Computed values

DFT (r2SCAN) gives N on Si's site next to a vacancy of Si in diamond cubic Si [Fd-3m] (charge +1, C3v symmetry, local vibrational mode: the only one, 2-fold degenerate) an isotope shift of the harmonic wavenumber (¹⁵N in place of ¹⁴N at the defect's N) of -17.7 cm-1.
DFT (r2SCAN) gives P on C's site next to interstitial N in 4H-SiC [P63mc] (4H polytype, charge 0, C1 symmetry, local vibrational mode: the 2nd highest of 2 found about its light atoms) (remark: may lie within the host's longitudinal optical band) an isotope shift of the harmonic wavenumber (¹⁵N in place of ¹⁴N at the defect's N) of -6.2 cm-1 and an isotope shift of the harmonic wavenumber (¹³C in place of ¹²C at a C 1.43 Å from the defect's N) of -11.3 cm-1.